DFT results

evGW@r2SCAN run on monoclinic La2SSe2 [C2/m, no. 12] finished: calculated bandgap = 3.43 eV